When the reaction [C6H6N]* + ZnEt2 → Et* + [C6H6N]ZnEt (ZnEt2 = diethylzinc) at a full inhibitor layer of aniline (bound by aniline → C6H6N* + ½ H2; 4.5 per nm²) on bare TiN(100) (1.78 nm² cell) is calculated with rev-vdW-DF2//r2SCAN+rVV10 (remark: not checked against measurements; from a constrained structure, not a true saddle), the transition-state energy (relative to the separated reactants) is 1.86 eV and the activation barrier (from the adsorbed state) is 2.24 eV.